Computed values

Crystal & System & Method & Remark & Isotropic average Tr(A)/3 of the ⁶⁹Ga hyperfine tensor [MHz] & Principal ⁶⁹Ga hyperfine coupling constant of smallest magnitude [MHz] & Intermediate-magnitude principal value of the ⁶⁹Ga hyperfine tensor [MHz] & Principal value of A(⁶⁹Ga) with the largest magnitude [MHz] \\
\hline
amorphous In-Ga oxide (In:Ga = 1:5) & Ga atom (neighbours O at 1.80, 1.83, 1.88 and 1.89 Å; nearest metal Ga at 3.05 Å; 4.66 Å from the defect) at an O vacancy (charge +1; the missing O was bonded to 3 Ga; nearest metals Ga at 1.8 Å, Ga at 1.8 Å, Ga at 2.1 Å, Ga at 3.6 Å and Ga at 3.7 Å) & HSE06 on r²SCAN geometries & not checked against measurements; a learned potential made the glass; this method's Ga and In couplings were 30 to 70% too small in two measured radicals; the isotropic part lacks core polarization; this form is never the stable one in HSE06 & 79.2 & 76.8 & 77.3 & 83.3 \\
amorphous Ga2O3 & Ga atom (neighbours O at 1.83, 1.83, 1.86 and 1.88 Å; nearest metal Ga at 2.87 Å; 3.99 Å from the defect) at interstitial H (charge 0; as a hydroxyl; nearest metals Ga at 2.1 Å, Ga at 2.5 Å, Ga at 2.6 Å, Ga at 3.0 Å and Ga at 3.0 Å) & LAK on r²SCAN geometries & not checked against measurements; a learned potential made the glass; it may ionize in a larger cell; the isotropic part lacks core polarization; this form is never the stable one in HSE06 & 88.0 & 85.0 & 86.0 & 92.0 \\
amorphous Ga-Zn oxide (Ga:Zn = 5:1) & Ga atom (neighbours O at 1.81, 1.85 and 1.86 Å; H at 1.57 Å; nearest metal Zn at 3.10 Å; 1.57 Å from the defect) at an O vacancy holding two H (charge +1; as two H on metals; the missing O was bonded to 2 Ga and 2 Zn; nearest metals Ga at 2.0 Å, Zn at 2.0 Å, Zn at 2.3 Å, Ga at 2.4 Å and Ga at 3.3 Å) & HSE06 on r²SCAN geometries & a learned potential made the glass; this method's Ga and In couplings were 30 to 70% too small in two measured radicals; the isotropic part lacks core polarization; this form is never the stable one in HSE06 & 151 & 140 & 141 & 173 \\
low-density a-InGaZnO$_{4}$ (ρ = 5.53 g/cm³) & Ga atom (neighbours O at 1.83, 1.83 and 1.88 Å; nearest metal Ga at 2.64 Å; 4.57 Å from the defect) with the most spin in its sphere at an O vacancy holding one H (charge 0; as H on metal; the missing O was bonded to 1 In and 2 Ga; nearest metals Ga at 1.6 Å, In at 2.1 Å, Ga at 2.4 Å, In at 3.5 Å and Zn at 3.5 Å) & LAK on r²SCAN geometries & not checked against measurements; a learned potential made the glass; the isotropic part lacks core polarization; this form is never the stable one in HSE06 & 1374 & 1307 & 1310 & 1505 \\